Calculations on Ba- and Mo-codoped o-HfO$_2$ (Pca2₁), Ba at 3.12% and Mo at 3.12% of the cation sublattice (cell and ions relaxed to zero stress, single Hf$_{30}$BaMoO$_{64}$ SQS cell) with r²SCAN+rVV10 yield an average Bader charge per Ba atom of 1.54 e, an average Bader charge per Hf atom of 2.73 e, an average Bader charge per Mo atom of 2.84 e and an average Bader charge per O atom of -1.35 e.
With r²SCAN with HSE06 band edges, we obtain for interstitial Ru in silicon carbodiimide nitride (No. 41) (remark: a lower state may be missing) an E$_{ZPL}$ (electron capture, initial charge +1) of 3.40 eV, a lattice relaxation energy for electron capture by the +1 charge state of 1.07 eV, a mean phonon energy of the q → q − 1 electron-capture transition with q = +1 of 77 meV, a S (Huang–Rhys, lower bound) for e⁻ capture at q = +1 of 13.9, a classical barrier for nonradiative electron capture in the +1 charge state of 1.27 eV and a luminescence band width at 300 K for capture of an electron by the defect with charge +1 of 0.71 eV.
Calculations on Pt on Sn's site in rutile SnO2 (P42/mnm) (charge +1, spin 1/2, about D2h symmetry, nucleus: Sn with 6 O at 2.06 to 2.11 Å, 3.73 Å from the atom with the most spin, mean of 4 alike) with DFT-HSE06 (remark: the isotropic part lacks core polarization) yield a smallest-magnitude principal value of the ¹¹⁹Sn hyperfine tensor of 7.03 MHz, an A(¹¹⁹Sn) principal value (middle in magnitude) of 7.53 MHz and a largest-magnitude principal value of the ¹¹⁹Sn hyperfine tensor of 8.01 MHz.
Calculations on P63mc 4H-SiC with 1.56% substitution of C by Tl (7.6×10²⁰ cm⁻³) (uncharged dopants in a regular array, each on a hexagonal site next to 4 silicon atoms, r2SCAN lattice as before doping, 3m symmetry at the dopant, SOC ignored) with DFT-r2SCAN (remark: not checked against measurements; another form is close in energy, and other methods may prefer it) yield a computed mean energy of the minority-spin Tl p level in the gap relative to the VBM of 1.62 eV, a computed lower edge of the minority-spin Tl p in-gap level relative to the valence band maximum of 1.25 eV, a computed E$_{top}$(Tl p, minority spin, in gap) − E$_{VBM}$ of 2.01 eV, an electron filling of the spin-minority Tl p-derived gap level of 67 % and a share on Tl of the minority-spin Tl p level in the gap of 31 %.
With DFT-r2SCAN, we obtain for a Zn atom (bonded to 4 O; to 5 O without the defect; 2.04 Å from the defect) at an O vacancy (charge +2; the missing O was bonded to 2 Ga and 1 Zn; nearest metals Ga at 1.9 Å, Zn at 2.0 Å, Ga at 2.7 Å, Ga at 3.3 Å and Zn at 3.4 Å) in amorphous Ga-Zn oxide (Ga:Zn = 1:1) (remark: such values missed their lab check; a learned potential made the glass) an electric quadrupole interaction constant C_Q(⁶⁷Zn) of 39.4 MHz and a η$_Q$ of 0.67.
Calculations on a complex of a C substitutional on S and a C substitutional on S in 2H-molybdenum(IV) sulfide (2H polytype, at the measured lattice, charge 0, D3h symmetry, atom: one of the defect's two C, with 1 C and 3 Mo as neighbours) with DFT-r2SCAN yield a highest single-atom vibrational wavenumber with all other atoms frozen of 649 cm-1, a single-atom vibrational frequency along the axis of intermediate stiffness with all other atoms frozen of 643 cm-1 and a single-atom vibrational frequency in the softest direction with all other atoms frozen of 600 cm-1.
Calculations on a F substitutional on Te in 2H-molybdenum ditelluride (No. 194) with DD-RSH-CAM (remark: this method missed its lab check) yield a highest stable charge q of 1 e and a lowest value of q among the stable charge states of 0.00 e.
With optB88-vdW//rev-vdW-DF2, we obtain for Ni(tmeda)Cl2 adsorbed on Ni/Si-terminated NiSi(111) precovered with 2.6 N(CH3)2 per nm² (1.54 nm² cell, tmeda: tetramethylethylenediamine) (remark: the same calculation in rev-vdW-DF2 missed its lab check on clean surfaces; an adsorbed state may be short-lived) a ΔE$_{ads}$ (negative for stable adsorption) of -1.11 eV.
With HSE06 ΔSCF, we obtain for an N atom (bonded to 3 Si at 1.85 to 1.87 Å and 1 Se at 1.93 Å; bonded to the added Se; 3.4 Å into the amorphous Si3N4 from the interface) at an N dangling bond (backed by two Si) with Se in place of the N (charge +2; 5.3 Å into the amorphous Si3N4 from the interface) in a stack of SiO$_2$/Si$_3$N$_4$ stack (remark: atoms' shifts narrowly missed their lab check; one small model of the interface) a defect-induced shift in the N 1s binding energy of the same atom of 2.41 eV.
Calculations on AlN in the flat-layer P6_3/mmc-type hexagonal structure (planarity imposed), 25% of cation sites occupied by Dy (cell and ions relaxed to zero stress, single Al$_{36}$Dy$_{12}$N$_{48}$ SQS cell) with r²SCAN+rVV10 (remark: not checked against measurements) yield an a of 3.453 angstrom and a c-axis lattice constant of 4.490 angstrom.
With DFT-HSE06, we obtain for a single F-for-O substitution in amorphous-phase In$_2$O$_3$ (O site, d(O–In) = 2.05, 2.11, 2.20, 2.23 Å in the pristine structure) (remark: a learned potential made the glass; not checked against measurements; one site in one model) a Fermi level, counted upwards from the conduction band minimum, at which the ion takes two electrons and parts into a neutral O vacancy and a distant ion (charge +1) of 1.13 eV.
Calculations on an O atom (bonded to 2 In and 1 Ga; 3.74 Å from the defect) at an O vacancy holding two H (charge +2; as one H on metal and a hydroxyl; the missing O was bonded to 2 In and 1 Ga; nearest metals Ga at 1.9 Å, In at 2.3 Å, In at 2.4 Å, In at 3.4 Å and Ga at 3.5 Å) in amorphous In-Ga-O with In:Ga = 1:2 with HSE06 on r²SCAN geometries (remark: such values missed their lab check; a learned potential made the glass; includes a lasting rearrangement of the glass) yield a C_Q (e²qQ/h) of ¹⁷O of 5.14 MHz.
Calculations on the first intermediate in the aqueous cleavage of the B-N bond of B(NH2)(OH)-NHB(NH2)2 (a cluster model of boron nitride) by water (3 further explicit waters, in pure water, associative path; at this point: adduct) with ωB97M-V/SMD//B3LYP-D4 yield a Wiberg bond index (WBI) for the B-N bond to the departing group of 0.88, an IAO-derived charge of the boron center of 0.80 e and an intrinsic atomic orbital (IAO) charge of the departing nitrogen of -0.86 e.
Calculations on CHCHCH* dissociating to C$_2$H$_2$* + CH* on Al/Cu-terminated η2 CuAl(001) in the b < c < a axis convention with optB88-vdW//rev-vdW-DF2 (remark: not checked against measurements) yield a reaction energy with each species adsorbed separately of 0.53 eV.
With PBEsol on HSE06 geometries, we obtain for a vanadium substitutional on Si in 3C-silicon carbide (No. 216) (3C polytype, charge -1, spin 1, about Td symmetry, nucleus: V with 4 C at 2.02 Å, part of the defect and with the most spin) (remark: transition-metal guests' couplings missed their lab check; not a gapped ground state in this method; the orbital term is left out, and may be large) an isotropic hyperfine constant a$_{iso}$ of vanadium-51 of -33.6 MHz and a ⁵¹V anisotropic hyperfine coupling constant b (A$_∥$ = A$_{iso}$ + 2b) of 0.00 MHz.
Calculations on the protonolysis reaction Ti(CH$_3$)Cl$_3$ + CH$_3$CH(CH$_3$)OH → Ti(CH$_3$CH(CH$_3$)O)(CH$_3$)Cl$_2$ + HCl in the gas phase with r²SCAN-D4//ωB97X-D3(BJ) (remark: the same calculation in ωB97M-V missed its lab check on activation energies) yield a Δ‡H at 298 K (singlet PES, referenced to separated reactants) of -1.9 kJ mol⁻¹.